Computed values

amorphous SiO<sub>2</sub> slab bearing 4.1 OH per square nanometer of surface, band of the Si-O stretch of OH bonded to Si (mixed with the bend of OH bonded to Si; one mode per cell) at the reacting site after the step O-H* + Si(nPr)Cl3 → O-Si(nPr)Cl2* + HCl, 1.5 nm² cell | DFT-PBEsol (remark: not checked against measurements; one small patch, and a learned potential made the glass; the product may have lower forms; rough, from few k-points) | infrared intensity (per cell, summed over both in-plane directions) 350 km/mol
bare beta-Si<sub>3</sub>N<sub>4</sub> (0001), band of the N-C stretch of CH3 bonded to N (mixed with the rock of CH3 bonded to C; the higher in wavenumber of 2 such; one mode per cell) at the reacting site after the step Hf(NEtMe)4 → Hf(NEtMe)3* + NEtMe*, 1.5 nm² cell | rev-vdW-DF2 (remark: not checked against measurements; the product may have lower forms) | infrared intensity (per cell, field normal to the surface) 17 km/mol
hydroxylated monoclinic HfO<sub>2</sub>(-111) slab carrying 2.3 bridging and 2.3 terminal OH groups per square nanometer, band of the Hf-O stretch of OH bonded to Hf (one mode per cell) at the reacting site after the step O-H* + HfI4 → O-HfI3* + HI, 1.3 nm² cell | r²SCAN+rVV10 (remark: not checked against measurements; the product may have lower forms) | infrared intensity (per cell, field normal to the surface) 23 km/mol
(2×1) reconstruction of clean Si(001), band of the bend of SiH bonded to three Si (2 modes per cell) at the reacting site after the step SnH4(g) → SnH3* + H* (at the two atoms of one dimer (bare Si and bare Si)), 2.4 nm² cell | DFT-PBEsol (remark: not checked against measurements; the product may have lower forms) | infrared intensity (per cell, field normal to the surface) 1.6 km/mol
(0001)-oriented α-Al<sub>2</sub>O<sub>3</sub> with a hydroxylated surface (15.3 bridging OH sites/nm²), band of the O-H stretch of weakly hydrogen-bonded OH bonded to two Al (one mode per cell) at the reacting site after the step O-H* + O-HfCl3* → (O)2HfCl2* + HCl (earlier: HfCl4 binds at O-H and loses Cl as HCl), 1.4 nm² cell | DFT-PBEsol (remark: not checked against measurements; the product may have lower forms) | infrared intensity (per cell, field normal to the surface) 130 km/mol
pristine Ru(0001) slab, band of the O-C stretch of CH3 bonded to O (mixed with the skeletal bend at Ru bonded to O and 9 Ru; one mode per cell) at the reacting site before the step OMe* + H* → MeOH (earlier: MeOH dissociates at a bond to H), 1.0 nm² cell | DFT-PBEsol (remark: not checked against measurements) | infrared intensity (per cell, field normal to the surface) 46 km/mol
otherwise H-covered Ge(001)-2×1, with its top layer of Si, band of the bend of SiH bonded to Cl and two Ge (the higher in wavenumber of 2 such; one mode per cell) at the reacting site before the step Cl* + H* → HCl(g) (with both atoms from the first of two neighbouring top atoms that aren't dimerised (SiH-Cl and SiH-H); each site atom also has an outer H), 2.6 nm² cell | DFT-PBEsol (remark: not checked against measurements; rough, from few k-points) | infrared intensity (per cell, summed over both in-plane directions) 8.6 km/mol